DFT results

crystal & symmetry & case & theory & remark & net spin moment [μB per atom] \\
\hline
Fe2CoPd9 & P4/mmm & - & DFT (PBEsol) & - & 0.98 \\
MgVF$_6$ & C2/m & - & DFT (PBEsol) & - & 0.12 \\
NpIr$_2$Ge$_2$ & I4/mmm & - & TASK & - & 0.88 \\
WCrNi$_6$ & Pmm2 & -1% uniaxial strain along [010] & DFT (r2SCAN) & - & 0.00 \\
V$_2$RhS$_4$Se$_2$ & P3m1 & - & DFT-LDA & - & 0.13 \\
O3-lithium chromite & - & +1.6% uniaxial strain along [0001] & PBEsol+U & not the ground state & 0.75 \\
CrTiSiC3 & P3m1 & - & LAK & - & 0.33 \\
OsCuC$_5$N$_6$O & I4mm & - & SOGGA11 & - & 0.07 \\